Simulation summary

1. cadmium zinc telluride (CdZn<sub>2</sub>Te<sub>3</sub>) [Imm2, orthorhombic], (010) surface plane, 19.7 Å thin film: HSE06 electron affinity 3.60 eV
2. Pt-Ni-Cu-Al compound PtNiCuAl<sub>3</sub> [P3m1, trigonal], Ag<sub>Cu</sub>, 1/6 substitution: HSE06 density of states within about 0.4 eV of the Fermi energy 0.212 states/eV per atom
3. LaNi<sub>2</sub>SbN (100) surface [Cmcm, orthorhombic], 3.8 Å thin film: HSE06 density of states within about 0.2 eV of the Fermi energy 0.284 states/eV per atom
4. Ag2HfCl6 [P-31m]: mTASK (remark: doubtful) electron effective mass m* 1.40 m₀
5. Ru-Co compound RuCo [P3m1, trigonal], Ir<sub>Co</sub> (site 3 of 5), 6.67% Ir substitution: PBEsol density of states within about 0.4 eV of the Fermi energy 1.109 states/eV per atom, DOS spin polarization near E<sub>F</sub> -4.78 %, net magnetic moment of the simulation cell (spin only) 16.45 μB, largest single-site spin moment (m<sub>max</sub>) 1.462 μB
6. ZnSnPSb (010) surface [Cc, monoclinic], 12.7 Å thin film: HSE06 theoretical bandgap energy 0.89 eV
7. MgCu4P2 [P42/mnm], (001) surface, 3.7 Å film: MACE-MPA-0 (machine-learned potential) specific surface energy 0.70 J m⁻²
8. Nb-Ru-Fe-Pt compound NbRuFePt [Pmmm, orthorhombic], neutral Nb<sub>Ru</sub>, 32-atom host supercell: r2SCAN avg. 1NN radial relaxation around the defect (+ outward, − inward) 0.061 Å, maximum host-atom displacement Δr<sub>max</sub> 0.117 Å
9. AgSbSe<sub>3</sub> [C2/m, monoclinic], neutral Se<sub>Ag</sub>, relative to the pure elements, supercell of 30 atoms: PET-OMat-S (machine-learned potential) E<sub>f</sub> 0.67 eV
10. Ta-Rh compound TaRh [P4/mmm, tetragonal], (101) surface plane, 4.6 Å thin film: HSE06 vacuum work function 4.58 eV
11. Sc-Ir compound Sc<sub>5</sub>Ir<sub>3</sub> [P6<sub>3</sub>/mcm, hexagonal], neutral Vac<sub>Sc</sub> (3-fold site), 32-atom host supercell: PBEsol density of states within about 0.4 eV of the Fermi energy 0.753 states/eV per atom
12. CoVO4 [Cmcm], (110) surface, 13.5 Å film: r2SCAN+rVV10 (remark: doubtful: the run may have ended in a false, metastable or unconverged electronic or spin state) vacuum work function 3.94 eV
13. cobalt aluminum chloride (CoAlCl<sub>6</sub>), Ge<sub>Co</sub> in a sheet, 1/4 substitution: r2SCAN (remark: doubtful: the cells may be in different spin or electronic states, so their differences needn't come from the stated change) net magnetic moment of the simulation cell (spin only) 11 μB, largest single-site spin moment (m<sub>max</sub>) 2.853 μB
14. Cs2MgBr3Cl [Immm]: HSE06 average distance from Br to the nearest atom 2.690 Å
15. Au-Zn-In compound Au<sub>14</sub>ZnIn [P4/mmm, tetragonal], neutral H<sub>i</sub>, 32-atom host supercell: PBEsol density of states within about 0.4 eV of the Fermi energy 0.300 states/eV per atom
16. NaRaIrH6 [F-43m], (110) surface, 11.2 Å film: PBEsol specific surface energy 0.36 J m⁻²